Calculated properties

- K3ScCl6 (Fm-3m): DFT-LDA (remark: doubtful) hole conductivity effective mass (directional harmonic mean) 2.132 m0
- zinc-blende HgO: PBE+D3(BJ) (remark: doubtful) total-energy difference E − E_Pnma 128.8 meV atom⁻¹
- ZrTe2, sheet: rSCAN work function Φ 4.97 eV
- ordered W₀.₅Mo₀.₅O₃ (No. 65): r²SCAN lattice constant a 7.393 Å, unit-cell parameter b 12.81 Å, unit-cell edge length c 7.602 Å, theoretical density 5.201 g/cm^3, mean NN distance 1.900 Å, min. O–1NN distance 1.895 Å
- GaRbTe₂ (No. 194): GGA-PBEsol average volume per atom 31.6 Å^3/atom
- AlAsB₂P₂ (No. 156), uniaxial strain ε = -1.2% along [0001]: GW (G0W0 from PBE) theoretical electronic band gap 1.42 eV
- CsPt₂Se₃ (No. 166), under biaxial strain of +0.5% in the (0001) plane: GGA-PBE conduction-band effective mass 0.41 m0
- BaO₆PbSnZr (No. 25): r²SCAN conduction-band effective mass 0.46 m0